Within r2SCAN+SOC, YSiGe (P63/mmc) (remark: doubtful) is found to have a mean density of states in a window of roughly ±0.2 eV centred on EF of 0.478 states/eV per atom.